Simulation summary

Within PBEsol, a periodically ordered alloy containing 1 Si_Ge per 16 Ge lattice sites in germanium (space group Fd-3m) (neutral Ge15Si cell of symmetry F-43m) is found to have an average lattice constant a (per host unit cell) of 5.655 Å.
A periodically ordered alloy containing 1 In_Mo per 16 Mo lattice sites in molybdenum (space group Im-3m) (neutral Mo15In cell of symmetry Pm-3m) was studied in r2SCAN, where its average lattice constant a (per host unit cell) equals 3.169 Å.